Formula	Space group	Case	Theory	Remark	Result
Bi1 Sb3 Se6	R3m	-	PET-OMat-S+D3(BJ) (machine-learned potential)	-	shear modulus (Hill average) 19.87 GPa; Young's modulus (Hill average) 51.28 GPa; elastic constant C11 79.78 GPa; elastic constant C12 26.69 GPa; elastic constant C13 27.72 GPa; elastic constant C33 51.26 GPa
EuCaTi2O6	P4/mmm	on the lattice of EuSrTi2O6	PBEsol	-	mean distance to the nearest neighbour 2.101 Å; mean distance from the Ca site to its 12 nearest neighbours 2.751 Å
ordered Sc₀.₅Al₀.₅N	P3m1	-	PBE	-	lowest optical phonon at the zone centre (negative if imaginary) 113.7 cm⁻¹; mean electronic relative permittivity 5.795; long-wavelength refractive index (mean over directions) 2.407; birefringence (extraordinary less ordinary index) -0.007
Nb1 S5 Ta1	I4mm	at 1 gigapascals	PBEsol	-	change in volume -1.804 %
cubic perovskite CsCaF₃	Pm-3m	+1.12% shear, axes [110] and [001]	PBEsol	without LO-TO splitting	highest zone-center phonon frequency 369 cm⁻¹
TaSnSe4	P2/m	-	rSCAN	-	density of states within about 0.2 eV of the Fermi level 0.399 states/eV per atom
Al1 Ni1	P-3m1	at the lattice parameters of TiAl	r2SCAN+rVV10	-	density of states within about 0.2 eV of the Fermi level 0.724 states/eV per atom; mean Fermi velocity 3.869 10⁵ m/s
Al2 La1 Lu1 O6	P4/nbm	-	MACE-MPA-0 (machine-learned potential)	without LO-TO splitting	highest zone-center phonon frequency 800 cm⁻¹